DFT results

monoclinic ordered Mg0.5Cd0.5Se0.25Te0.75 (No. 6) was studied in PET-MAD-S 1.6 (machine-learned potential), where its E_f equals -0.89 eV per atom.

Within DFT (PBEsol), CaCu2GaGe (Imm2) is found to have an E_f of -0.33 eV per atom.

trigonal GaB5P6 (No. 156) was studied in N12, where its E_f equals -0.30 eV per atom.

trigonal Ti2NbAl3 (No. 164) was studied in hybrid DFT (HSE06) (remark: doubtful: it includes the strain energy of another functional's geometry), where its E_f equals -0.32 eV per atom.